First-principles data

r²SCAN predicts that La4NiPt2 in C2/m (remark: metallic, and in good metals electrons carry most of the heat) has a K/μ of 3.19, a v_l of 2.89 km/s, a transverse elastic wave velocity v_t of 1.36 km/s, an average speed of sound of 1.53 km/s, a T_D of 149 K and a lower limit of lattice thermal conductivity of 0.33 W m⁻¹ K⁻¹.
r²SCAN predicts that La2Zn3AlGe4 in P-4m2 has a ρλ along the worst axis of 88.2 ×10⁻¹⁶ Ω m².
r2SCAN+rVV10 shifted to the HSE06 gap predicts that H2BOF3·H2O in P21/c has a real part of the refractive index for E ∥ b at 589 nm of 1.39, an index of refraction at 3° to the a-axis for a wavelength of 589 nm of 1.40 and a refractive index at 589 nm nearly normal to the ab plane of 1.42.
HSE06 predicts that C5H5NIBr in P-1 has a calculated direct band gap of 2.91 eV, a bandgap calculated with spin–orbit coupling (SOC) of 2.61 eV and a calculated minimum vertical band gap in the presence of SOC of 2.65 eV.
r²SCAN predicts that Ca3Au2Sb in P-3m1 has a R(450 nm) of 46 %, a R(550 nm) of 51 %, a R(633 nm) of 54 % and a R(650 nm) of 55 %.
r²SCAN gives BaAgCuF6 in P312 a saturation magnetization of 0.16 T.
r2SCAN+U predicts that CoGaTeO6 in C2/c has an average Bader volume of Co of 8.1 Å³, an average Bader volume of Ga of 6.8 Å³, an average Bader volume of Te of 8.4 Å³ and an average Bader volume of O of 11.8 Å³.
r2SCAN+rVV10 predicts that Cs3BiF in P21/c has a shortest Cs–F bond length of 2.84 Å and a smallest bismuth–bismuth separation d_min of 3.10 Å.
r²SCAN predicts that MnPd5Ge in P4/mmm has a number of electrons in occupied 3d states per Mn atom of 5.4, a barycentre of the filled part of the Mn 3d band referenced to the Fermi energy of -2.89 eV, a number of electrons in occupied 4d states per Pd atom of 9.4, a barycentre of the filled part of the Pd 4d band referenced to the Fermi energy of -2.73 eV, a number of electrons in occupied 4s states per Ge atom of 1.4 and a barycentre of the filled part of the Ge 4s band referenced to the Fermi energy of -9.39 eV.
r²SCAN predicts that Sr3WO6 in P21/c has an average electron effective mass of 1.10 m₀.
r²SCAN predicts that Cu2ZnGeTeS3 in Cm has an energy separation between the two highest valence bands of 0.13 eV.
r²SCAN gives Ba2ScGeO6 in Fm-3m a Curie temperature of 130 K, a mean-field ordering temperature of 170 K, a Θ_CW of 170 K and a spin wave (SW) bandwidth W_SW of 797 meV.
r2SCAN+rVV10 gives CsHgCl2 in I4/mmm a DOS at the Fermi level of 0.006 per eV per atom.
r2SCAN+U predicts that FePdTeO6 in P42nm has a number of electrons in occupied 3d states per Fe atom of 5.6, a mean energy of the filled iron 3d states measured from the valence band edge of -6.87 eV, a number of electrons in occupied 4d states per Pd atom of 8.1, a mean energy of the filled palladium 4d states measured from the valence band edge of -3.68 eV, a number of electrons in occupied 5s states per Te atom of 0.7 and a mean energy of the filled tellurium 5s states measured from the valence band edge of -11.25 eV.
HSE06 predicts that NaNd(SO4)2 in P-1 (remark: 4f levels left out) has a calculated direct band gap of 7.65 eV.
r²SCAN predicts that Ho5Tl3 in I4/mcm has an unscreened Drude plasma energy of 1.37 eV, a smallest principal value of unscreened ħω_p of 1.30 eV, a lowest plasmon frequency of 11.51 eV, a plasmonic quality factor −ε_1/ε_2 at 633 nm of 0.34, a solar-weighted absorptance of an optically thick sample of 47 % and a visible transmittance T_vis at a film thickness of 10 nm of 44 %.
r²SCAN predicts that AmCu2 in P6/mmm has a total magnetic moment per atom of 0.00 μB per atom.
r²SCAN gives WMo15 in Cmmm an interband ε_2 at 0.5 eV of 14, an interband ε_2 at 0.75 eV of 18, an interband ε_2 at 1 eV of 20, an interband ε_2 at 1.25 eV of 18, an interband ε_2 at 1.5 eV of 21 and an interband ε_2 at 2 eV of 31.
r²SCAN gives Ag8AuZn2 in C2/m a single-crystal elastic constant C11 of 148 GPa, a single-crystal elastic constant C12 of 104 GPa, a single-crystal elastic constant C13 of 73.6 GPa, a single-crystal elastic constant C22 of 124 GPa, a single-crystal elastic constant C23 of 99.7 GPa and a single-crystal elastic constant C33 of 152 GPa.
r2SCAN with spin–orbit coupling predicts that BaAlNbO5 in C2/c has a bandgap (r2SCAN, SOC included) of 3.46 eV.
r²SCAN predicts that Rb2SrSnO4 in I-4 has an energy separation between the two highest valence bands of 0.00 eV.
HSE06 gives RbSr2OsO5 in Immm a calculated band gap of 2.61 eV.
r2SCAN+rVV10 predicts that Tl2GeBrCl3 in I4mm has an in-plane (ab) electron effective mass of 0.21 m₀ and a m_e* along c of 17 m₀.
r²SCAN predicts that TiPd5Ag2 in I4/mmm has an interband ε_2 at 0.5 eV of 51, an interband ε_2 at 0.75 eV of 51, an interband ε_2 at 1 eV of 59, an interband ε_2 at 1.25 eV of 45, an interband ε_2 at 1.5 eV of 37 and an interband ε_2 at 2 eV of 45.